DFT results

one H2 molecule on free-standing monolayer h-BN with a single B vacancy, dissociated and chemisorbed | rev-vdW-DF2 on r2SCAN+rVV10 geometries (remark: one such state, which may not be the lowest) | magnetic moment from the integrated net spin density 1 μB
neutral P atom interacting with a neutral Xe atom in vacuum, lowest electronic state found, spin-unrestricted | scalar-relativistic r2SCAN | N↑ − N↓ at 0.6 Å separation 3 | N↑ − N↓ at 0.7 Å separation 3 | N↑ − N↓ at 0.8 Å separation 3 | N↑ − N↓ at 0.9 Å separation 3 | N↑ − N↓ at 1 Å separation 1 | N↑ − N↓ at 1.1 Å separation 1
CaHfO$_3$ in its perovskite form, (001) film at -3% biaxial strain, space group P21/m, pseudocubic axes a ≤ b | LDA (remark: not checked against measurements) | lattice constant a 3.819 Å | unit cell parameter b 3.819 Å | cell parameter along the c axis 4.025 Å | formula-unit volume 58.68 Å3 | average cation–anion–cation bond angle between linked octahedra 143.3 degrees | largest cell-angle deviation Δθ$_{max}$ from 90° 2.0 degrees
Pca2_1 HfO$_2$ (111) slab in vacuum (5 cation layers), polar axis c, with 1 × (F⁻ added on the positive face and O replaced by F on the negative face) per 45 Å² cell | LDA on r2SCAN+rVV10 geometries (remark: not checked against measurements) | γ$_{surf}$ (mean of both faces, relative to the crystal and free HF and H2O at 0 K) 1.04 J/m2 | energy with respect to the bulk monoclinic (P21/c) phase and isolated HF and H$_2$O molecules at 0 K 339.8 meV per cation | parent-crystal ΔE vs. bulk monoclinic (P21/c) 48.6 meV per cation | surface charge-pair formation energy E$_f$ with respect to the clean film (per pair, HF in, H$_2$O out, favorable if negative) -3.532 eV | ΔE$_{vac}$ (P+ surface minus P− surface) 0.57 eV
the gas-phase insertion TiCpCl3 + SiCl2 → Ti(SiCl3)CpCl2 | PBE0-D3(BJ)//ωB97X-D3(BJ) (remark: the same calculation in ωB97M-V missed its lab check on activation energies) | ΔH‡(298 K) relative to separated reactants on the singlet surface -24.5 kJ mol⁻¹
non-crystalline Al$_2$O$_3$ carrying 7.2 OH per nm² of surface, surface Al atom (bonded to 5 O; 1.9 Å below the adsorbate-free surface's top heavy atom) beside intact adsorbed AlMe2(OiPr), coverage 0.90 per nm² | HSE06 ΔSCF on r2SCAN+rVV10 geometries (remark: its lab check passed, but had no case like this; one small patch, and a learned potential made the glass; the surface is metastable, as it has a lower form; its calibration, in a metal, may not carry over; a bond of the surface opens) | Al 2p3/2 binding energy (referenced to the vacuum level of the adsorbate-free surface, calibrated to one measured line) 79.83 eV
neutral As atom interacting with a neutral Tc atom in vacuum, lowest electronic state found, relative to the separate atoms | scalar-relativistic Hartree-Fock (remark: not checked against measurements) | potential energy of interaction with the atoms 0.3 Å apart 8925.8 eV | potential energy of interaction with the atoms 0.35 Å apart 5971.5 eV | potential energy of interaction with the atoms 0.4 Å apart 4149.6 eV | potential energy of interaction with the atoms 0.45 Å apart 3007.9 eV | potential energy of interaction with the atoms 0.5 Å apart 2181.3 eV | potential energy of interaction with the atoms 0.6 Å apart 1150.3 eV
amorphous SiO2 with 4.1 OH per nm², reaction O-H* + HfCp(OMe)3 → O-Hf(C5H5)(OMe)2* + MeOH (HfCp(OMe)3 = (cyclopentadienyl)trimethoxohafnium) at a full inhibitor layer of (dimethylamino)trimethylsilane (bound by SiMe3(NMe2) + H* → SiC3H9* + C2H7N; 2.8 per nm²), 1.45 nm² cell | ωB97M-V//r2SCAN+rVV10 (remark: not checked against measurements; one patch of a glass that a learned potential made; the slab has a lower form) | TS energy relative to separated reactants 0.42 eV | energy barrier with respect to the adsorbed state 1.26 eV | ΔE$_{TS}$ = E$_{TS}$(with inhibitor) − E$_{TS}$(without inhibitor), best site on each surface 1.49 eV | reaction energy from the separated reactants to the adsorbed products 0.21 eV | reaction energy including product desorption, relative to the separated reactants 0.53 eV
H-covered Si(001)-2×1, calculated in a cell of four dimers, reaction H* + H* → H2(g) (recombinative desorption) at the two atoms of one dimer (Si-H and Si-H), 1.18 nm² cell | RPBE//r2SCAN+rVV10 (remark: not checked against measurements) | reaction energy to the separated products 1.84 eV | reaction energy ΔE before by-product desorption, products adsorbed 1.86 eV | desorption energy of the gaseous product -0.02 eV
hydroxylated wurtzite ZnO(0001), with 5.6 bridging OH per nm², Cl atom (bonded to Zn of the surface) of reacted SiMe3Cl (split into C3H9Si (on O) and Cl (on Zn)), coverage 0.92 per nm² | r2SCAN ΔSCF on r2SCAN+rVV10 geometries (remark: its lab check passed, but had no case like this; the slab has an unscreened polarization field; the slab's own field lowers the top's lines by roughly 0.2 eV against the substrate's; other products may be lower) | Cl 2p3/2 binding energy (referenced to the vacuum level of the adsorbate-free surface, calibrated to one measured line) 201.57 eV
free-standing (001) slab of tetragonal (P42/nmc) Hf$_{0.5}$Zr$_{0.5}$O$_2$ with 6 cation layers, indexed on a 3.6 × 3.6 × 5.2 Å cell, Hf and Zr in alternate planes, with 1 HCl taken up on each face per 26 Å² cell | one-shot HSE06 on r2SCAN+rVV10 orbitals and geometries (remark: not checked against measurements) | parent-crystal ΔE vs. bulk monoclinic (P21/c) 125.5 meV per cation
surface reaction SiFI_ads → SiI_ads + F_ads on NiSi(111), Ni/Si termination | rev-vdW-DF2 (remark: this method missed its lab check; the surface itself rearranges; an adsorbate has partly split) | transition-state energy relative to the adsorbed reactant 0.90 eV
4H-SiC, O$_{\mathrm{C}}$ center, in its lowest form at each charge | HSE06 (remark: its two charges lie on unlike sites or axes; not checked against measurements) | (+1/0) charge transition level above the VBM 2.32 eV | pressure coefficient of ε(+1/0) − E$_V$ 8 meV/GPa | pressure dependence of the (+1/0) level depth below E$_C$, d(E$_C$ − E$_T$)/dP -6 meV/GPa
Si-O cleavage by aqueous HF/HCl in a Si(OH)$_3$-OSiH$_3$ cluster representing SiO$_2$, 3 further explicit waters, etchant at 1 mol/L, its parts already together, associative path | ωB97M-V/C-PCM//B3LYP-D4 (remark: this method missed its lab check; the change with temperature is unreliable) | log10 of the Eyring rate constant per bond (s⁻¹) at 80 °C and 1 M preassociated etchant 1.7
ThCr2Si2-type SrCo2Si2 (I4/mmm), r2SCAN structure | PBEsol + Boltzmann transport with a constant mean free path (remark: the same calculation in r2SCAN missed its lab check; the mean Hall coefficient's sign depends on the scattering that is assumed) | ordinary Hall effect (OHE) coefficient in a weak a-axis magnetic field at 295 K (negative for electrons) 2.69 ×10⁻¹⁰ m³/C | initial slope dρ_H/dB of the ordinary Hall resistivity at 295 K for B ∥ c (negative if electron-like) -6.82 ×10⁻¹⁰ m³/C | orientation-averaged normal Hall coefficient at 295 K (low field, negative for n-type conduction) -0.481 ×10⁻¹⁰ m³/C
H_i point defect near the interface of a-Al$_2$O$_3$ on a-InGa$_3$Zn$_2$O$_8$, 0.6 Å into the amorphous InGa3Zn2O8 from interface 1, bonded to 1 O at charge +1, bonded to 1 Ga + 1 Zn at charge -1, Fermi level at the VBM of amorphous InGa3Zn2O8, against H2 molecules | HISS (remark: one site in one model; its depth differs with its charge; not checked against measurements) | formation energy (q = -1) 4.69 eV